DFT results

triclinic ordered Na$_{3.5}$Li$_{0.5}$GeO$_{4}$ in P$\bar{1}$ / r2SCAN / net moment 0.00 μB/atom
tetragonal BaBe$_{2}$AlP$_{3}$ in P4$_{2}$/mmc / the learned potential PET-MAD, at its own relaxed structure and not DFT's / volume in a learned potential, at its own relaxed structure 18.72 Å³ per atom / formation energy in a learned potential, at its own relaxed structures -0.745 eV per atom / energy above rivals in a learned potential, at its own relaxed structures 99 meV per atom